Calculated properties

| Compound | Symmetry | Case | Theory | Remark | Result |
|---|---|---|---|---|---|
| Zn₃CaSe₃Te | R3m, #160 | - | HSE06 hybrid DFT | - | lowest Γ-point phonon frequency excluding acoustic modes (imaginary reported as negative) 18.27 cm⁻¹ |
| ZnPb₂SSe₂ | P3̄m1, #164 | - | PET-OMat-S (machine-learned potential) | without LO-TO splitting | top zone-centre optical mode 259 cm⁻¹ |
| CuCa | Cmcm, #63 | - | r2SCAN meta-GGA | - | lowest Γ-point phonon frequency excluding acoustic modes (imaginary reported as negative) 122.0 cm⁻¹ |
| Cd₂AsI | I4̄2d, #122 | P = 2 GPa | optB88-vdW | - | calculated band gap 0.63 eV |